Ir2SbAsSe2 [P21] | MACE-MPA-0 (machine-learned potential) | polycrystalline shear modulus in the Voigt-Reuss-Hill approximation 81.38 GPa | Hill-averaged Young's modulus 207.2 GPa | highest zone-center phonon frequency of the computed cell 245.9 cm^-1 | ΔH_mix relative to IrSbSe (P213) and IrAsSe (P213) 32.73 meV atom⁻¹ | Poisson's ratio νH in the Hill approximation 0.273 | polycrystalline P-wave velocity 4.956 km/s
BaCa5O18Sr2Ta4 [P-6] | MACE-MPA-0 (machine-learned potential) | polycrystalline shear modulus in the Voigt-Reuss-Hill approximation 42.52 GPa | Hill-averaged Young's modulus 110.5 GPa | highest zone-center phonon frequency of the computed cell 779.0 cm^-1 | Poisson's ratio νH in the Hill approximation 0.299 | polycrystalline P-wave velocity 5.219 km/s | transverse sound velocity vt of the polycrystalline aggregate 2.794 km/s
Ge8Pb3Sn [Pmm2] | PET-MAD-S 1.6 (machine-learned potential) | polycrystalline shear modulus in the Voigt-Reuss-Hill approximation 21.29 GPa | Hill-averaged Young's modulus 55.98 GPa | Poisson's ratio νH in the Hill approximation 0.315 | polycrystalline P-wave velocity 3.500 km/s | transverse sound velocity vt of the polycrystalline aggregate 1.821 km/s | elastic-constant Debye temperature TD 198.7 K
Cd2PbSSe2 [P3m1] | PBEsol | polycrystalline shear modulus in the Voigt-Reuss-Hill approximation 29.19 GPa | Hill-averaged Young's modulus 76.65 GPa | c11 104.8 GPa | c12 48.51 GPa | c13 52.01 GPa | c33 100.5 GPa
F4KSc [P4/mmm] | PBEsol | polycrystalline shear modulus in the Voigt-Reuss-Hill approximation 38.24 GPa | Hill-averaged Young's modulus 98.91 GPa | c11 158.3 GPa | c12 74.35 GPa | c13 31.93 GPa
Ag4Ga2SiSnSr2 [C2] | MACE-MPA-0 (machine-learned potential) | polycrystalline shear modulus in the Voigt-Reuss-Hill approximation 11.27 GPa | Hill-averaged Young's modulus 31.43 GPa | highest zone-center phonon frequency of the computed cell 220.8 cm^-1 | Poisson's ratio νH in the Hill approximation 0.394 | polycrystalline P-wave velocity 3.161 km/s | transverse sound velocity vt of the polycrystalline aggregate 1.323 km/s
AlCuHfIr [F-43m] | MACE-MPA-0 (machine-learned potential) | polycrystalline shear modulus in the Voigt-Reuss-Hill approximation 19.96 GPa | Hill-averaged Young's modulus 57.72 GPa | c11 179.2 GPa | c12 176.0 GPa | c44 58.89 GPa | Poisson's ratio νH in the Hill approximation 0.446
BaN2Ti [P4/nmm] | PET-OMAD-S (machine-learned potential) | polycrystalline shear modulus in the Voigt-Reuss-Hill approximation 48.68 GPa | Hill-averaged Young's modulus 126.7 GPa | c11 173.9 GPa | c12 135.2 GPa | c13 63.89 GPa | c33 128.9 GPa
HgIn2O6Zn2 [R3m] | MACE-MPA-0 (machine-learned potential) (remark: doubtful: the cell is unstable against strain in DFT) | polycrystalline shear modulus in the Voigt-Reuss-Hill approximation 28.34 GPa | Hill-averaged Young's modulus 78.85 GPa | c11 176.5 GPa | c12 116.5 GPa | c13 79.19 GPa | c33 186.8 GPa
Hg3LiPd2Y6 [I4mm] | MACE-MPA-0 (machine-learned potential) | polycrystalline shear modulus in the Voigt-Reuss-Hill approximation 26.61 GPa | Hill-averaged Young's modulus 69.91 GPa | c11 101.5 GPa | c12 35.54 GPa | c13 49.95 GPa | c33 89.15 GPa
N6Ti2Y3Zr [C2/m] | PET-OMAD-S (machine-learned potential) | polycrystalline shear modulus in the Voigt-Reuss-Hill approximation 146.0 GPa | Hill-averaged Young's modulus 357.9 GPa | highest zone-center phonon frequency of the computed cell 599.8 cm^-1 | ΔH_mix relative to YTiN2 (R-3m) and YZrN2 (R-3m) 13.76 meV atom⁻¹ | Poisson's ratio νH in the Hill approximation 0.226 | polycrystalline P-wave velocity 8.131 km/s
AgCd2InO4 [I-42m] | SevenNet-0+D3(BJ) (machine-learned potential) | polycrystalline shear modulus in the Voigt-Reuss-Hill approximation 11.39 GPa | Hill-averaged Young's modulus 32.80 GPa | c11 100.1 GPa | c12 91.58 GPa | c13 86.64 GPa | c33 95.05 GPa
CaGe4Sr3 [Cm] | MACE-MPA-0 (machine-learned potential) | polycrystalline shear modulus in the Voigt-Reuss-Hill approximation 27.47 GPa | Hill-averaged Young's modulus 67.06 GPa | highest zone-center phonon frequency of the computed cell 186.0 cm^-1 | ΔH_mix relative to SrGe (Cmcm) and CaGe (Cmcm) 9.118 meV atom⁻¹ | Poisson's ratio νH in the Hill approximation 0.221 | polycrystalline P-wave velocity 4.187 km/s
AgHg2InTe4 [I-42m] | PET-OMat-S+D3(BJ) (machine-learned potential) | polycrystalline shear modulus in the Voigt-Reuss-Hill approximation 13.16 GPa | Hill-averaged Young's modulus 35.68 GPa | c11 51.08 GPa | c12 36.57 GPa | c13 36.14 GPa | c33 50.19 GPa
CCuLa2Ni [P4/mmm] | HSE06 | polycrystalline shear modulus in the Voigt-Reuss-Hill approximation 35.75 GPa | Hill-averaged Young's modulus 94.20 GPa | c11 155.0 GPa | c12 37.12 GPa | c13 46.86 GPa | c33 212.4 GPa
NbTiN [P4/nmm] | SevenNet-l3i5 (machine-learned potential) | polycrystalline shear modulus in the Voigt-Reuss-Hill approximation 68.34 GPa | Hill-averaged Young's modulus 182.3 GPa | c11 286.6 GPa | c12 192.7 GPa | c13 120.8 GPa | c33 238.5 GPa
AlLiO8S2 [C2/m] | SevenNet-0+D3(BJ) (machine-learned potential) | polycrystalline shear modulus in the Voigt-Reuss-Hill approximation 44.75 GPa | Hill-averaged Young's modulus 106.2 GPa | Poisson's ratio νH in the Hill approximation 0.187 | polycrystalline P-wave velocity 6.232 km/s | transverse sound velocity vt of the polycrystalline aggregate 3.868 km/s | elastic-constant Debye temperature TD 580.6 K
MoNi2TiZn2 [P-3m1] | SevenNet-0 (machine-learned potential) | polycrystalline shear modulus in the Voigt-Reuss-Hill approximation 37.89 GPa | Hill-averaged Young's modulus 105.7 GPa | c11 234.2 GPa | c12 138.7 GPa | c13 120.1 GPa | c33 286.9 GPa
AlH3K3Sb3Sc2 [R3] | PBEsol | polycrystalline shear modulus in the Voigt-Reuss-Hill approximation 7.79 GPa | Hill-averaged Young's modulus 20.77 GPa | c11 43.42 GPa | c12 26.92 GPa | c13 15.17 GPa
Cd6NSi2 [Fm-3m] | PET-OMAD-S (machine-learned potential) | polycrystalline shear modulus in the Voigt-Reuss-Hill approximation 14.26 GPa | Hill-averaged Young's modulus 40.31 GPa | c11 104.0 GPa | c12 63.94 GPa | c44 11.33 GPa | Poisson's ratio νH in the Hill approximation 0.413
Ag2BrCl3CsRb [Cm] | PET-MAD-S 1.6 (machine-learned potential) | polycrystalline shear modulus in the Voigt-Reuss-Hill approximation 5.96 GPa | Hill-averaged Young's modulus 16.11 GPa | Poisson's ratio νH in the Hill approximation 0.352 | polycrystalline P-wave velocity 2.555 km/s | transverse sound velocity vt of the polycrystalline aggregate 1.220 km/s | elastic-constant Debye temperature TD 128.4 K
V6CN5 [P-3m1] | PET-OMat-S (machine-learned potential) | polycrystalline shear modulus in the Voigt-Reuss-Hill approximation 143.7 GPa | Hill-averaged Young's modulus 369.4 GPa | c11 463.1 GPa | c12 189.8 GPa | c13 208.3 GPa | c33 445.3 GPa
Mo2CSi [Imm2] | PET-MAD-S 1.6 (machine-learned potential) | polycrystalline shear modulus in the Voigt-Reuss-Hill approximation 128.1 GPa | Hill-averaged Young's modulus 333.8 GPa | Poisson's ratio νH in the Hill approximation 0.303 | polycrystalline P-wave velocity 7.500 km/s | transverse sound velocity vt of the polycrystalline aggregate 3.987 km/s | elastic-constant Debye temperature TD 580.1 K
Cd2HgS3SeZn [Pmm2] | Stillinger-Weber (force field) | polycrystalline shear modulus in the Voigt-Reuss-Hill approximation 34.58 GPa | Hill-averaged Young's modulus 88.49 GPa | highest zone-center phonon frequency of the computed cell 417.9 cm^-1 | ΔH_mix relative to Cd2HgZnSe4 (Pmm2) and Cd2HgZnS4 (Pmm2) 3.535 meV atom⁻¹ | Poisson's ratio νH in the Hill approximation 0.280 | polycrystalline P-wave velocity 4.464 km/s
Ca2MgNSb [P4/mmm] | SevenNet-0 (machine-learned potential) | polycrystalline shear modulus in the Voigt-Reuss-Hill approximation 35.22 GPa | Hill-averaged Young's modulus 90.36 GPa | c11 107.1 GPa | c12 36.00 GPa | c13 52.51 GPa | c33 138.5 GPa
Mg3Rh4Zr [R-3m] | PET-MAD-S 1.6 (machine-learned potential) | polycrystalline shear modulus in the Voigt-Reuss-Hill approximation 72.95 GPa | Hill-averaged Young's modulus 184.9 GPa | c11 230.4 GPa | c12 83.77 GPa | c13 82.83 GPa | c33 232.7 GPa
AuCuGeS4Zn [I-4] | PBEsol | polycrystalline shear modulus in the Voigt-Reuss-Hill approximation 24.85 GPa | Hill-averaged Young's modulus 67.70 GPa | c11 105.1 GPa | c12 68.41 GPa | c13 70.91 GPa | c33 107.1 GPa
S2Si3TeY6 [C2/m] | MACE-MPA-0 (machine-learned potential) | polycrystalline shear modulus in the Voigt-Reuss-Hill approximation 43.25 GPa | Hill-averaged Young's modulus 108.0 GPa | highest zone-center phonon frequency of the computed cell 282.5 cm^-1 | ΔH_mix relative to Y2SiTe (P4/mmm) and Y2SiS (P4/mmm) 6.893 meV atom⁻¹ | Poisson's ratio νH in the Hill approximation 0.249 | polycrystalline P-wave velocity 5.315 km/s
GaGe2InSr2Zn4 [Amm2] | PET-OMAD-S (machine-learned potential) | polycrystalline shear modulus in the Voigt-Reuss-Hill approximation 31.70 GPa | Hill-averaged Young's modulus 79.93 GPa | Poisson's ratio νH in the Hill approximation 0.261 | polycrystalline P-wave velocity 3.974 km/s | transverse sound velocity vt of the polycrystalline aggregate 2.261 km/s | elastic-constant Debye temperature TD 273.3 K
MnFeAuC [P2/m] | PET-OMat-S (machine-learned potential) | polycrystalline shear modulus in the Voigt-Reuss-Hill approximation 64.55 GPa | Hill-averaged Young's modulus 172.0 GPa | highest zone-center phonon frequency of the computed cell 687.5 cm^-1 | ΔH_mix relative to Mn2AuC (R-3m) and Fe2AuC (R-3m) -4.277 meV atom⁻¹ | Poisson's ratio νH in the Hill approximation 0.332 | polycrystalline P-wave velocity 4.773 km/s
Fe2PbRh4Sn [Cmmm] | PET-OMat-S (machine-learned potential) | polycrystalline shear modulus in the Voigt-Reuss-Hill approximation 55.95 GPa | Hill-averaged Young's modulus 149.5 GPa | highest zone-center phonon frequency of the computed cell 211.5 cm^-1 | ΔH_mix relative to FeRh2Sn (I4/mmm) and FeRh2Pb (I4/mmm) 0.963 meV atom⁻¹ | Poisson's ratio νH in the Hill approximation 0.336 | polycrystalline P-wave velocity 4.486 km/s
P4SiSnZn2 [I-4] | PET-MAD-S 1.6 (machine-learned potential) | polycrystalline shear modulus in the Voigt-Reuss-Hill approximation 44.80 GPa | Hill-averaged Young's modulus 111.6 GPa | c11 112.1 GPa | c12 51.69 GPa | c13 53.92 GPa | c33 113.3 GPa